r2SCAN run on cubic ScZr7 [#225] finished: reflectivity at 450 nm = 50 %, reflectivity at 550 nm = 56 %, reflectivity at 633 nm = 59 %, reflectivity at 650 nm = 60 %
r2SCAN+rVV10 run on triclinic C13H13F3N2O4S [#2] finished: effective mass of holes normal to the (100) plane = 7.4 m_e, m_h* (3° from b) = 8.5 m_e